Calculated properties

We ran DD-r2SCANH with spin-orbit coupling on BiPSeS3 (No. 2) and found that its calculated band gap is 2.43 eV.